Calculated properties

Compound, Space group, Method, Result
Pd5Ni4, Immm, r²SCAN, site moments (Ni) 1.05 μB
Pt6Ni5Cr, Immm, r²SCAN, site moments (Cr) -2.94 μB
CsMn(HSO4)(SO4)·2H2O, P1, r²SCAN+U, site moments (Mn) 4.25 μB
Mo2PuRbO8, P-3m1, r²SCAN, site moments (Pu) 4.33 μB
CoMoTi2, P4/mmm, r²SCAN, site moments (Ti) -0.26 μB; site moments (Mo) 0.15 μB; site moments (Co) 1.08 μB
Tutton salt Cs2Mn(SO4)2·6H2O, -, r²SCAN+U, site moments (Mn) 4.29 μB
Tl2MnU2Se6, C2/m, r²SCAN+rVV10, site moments (Mn) 4.41 μB; site moments (U) 2.07 μB
PuCoSb, F-43m, r²SCAN, site moments (Pu) 4.67 μB; site moments (Co) -1.30 μB; site moments (Sb) -0.10 μB